- ordered Ge0.25Si0.75O2 (space group No. 81), gallium at the silicon position (site 1 of 2), 1/6 substitution: TPSS net spin moment of the cell 1 μB, largest spin moment on one atom 0.376 μB
- Ga2InAsSb2 (space group No. 119), (100) face, film 8.3 angstroms in thickness: GGA-PBEsol density of states within about 0.2 eV of the Fermi level 0.455 states/eV per atom